At the rev-vdW-DF2 level, the step from cyclo[C(CC)CHCH(O)CHCHCH]* and O* (initial state) to cyclo[C(CC)CCH(O)CHCHCH]* and OH* (final state) on the Mo(111) facet shows a d(C–H) at the transition state for the bond being cleaved of 1.40 Å, a d(H–O) at the transition state for the incipient bond of 1.24 Å, an absolute value of the transition-state imaginary frequency, frozen slab of 1381 cm^-1, a net Bader charge on the adsorbate in the activated complex of -3.23 e and a ΔZPE‡ (forward) of -0.11 eV.
At the r2SCAN level, an O atom (bonded to 1 In and 2 Zn; 2.97 Å from the defect) at interstitial H (charge -1; as H on metal; nearest metals Zn at 1.6 Å, In at 2.0 Å, Ga at 2.9 Å, Ga at 3.1 Å and In at 3.3 Å) in reduced-density amorphous InGaZnO4 (ρ = 5.24 g cm⁻³) (remark: not checked against measurements; a learned potential made the glass; usually not the lowest form at this charge; without the cell's charged background, about 0.2 eV higher per unit of positive charge; with the core hole its sign may differ) shows an initial-state O 1s core-level binding energy shift relative to the O average in the defect-free film of -0.34 eV and an initial-state O 1s core-level shift (CLS) from the same atom's binding energy in the pristine structure of 0.02 eV.